According to PBEsol, InVLu in Fmm2 ((010) biaxial strain, ε = +0.75%) has a largest Lu–ligand distance in the first coordination shell of 3.623 Å and a strain component in the direction normal to (010) of -0.438 %.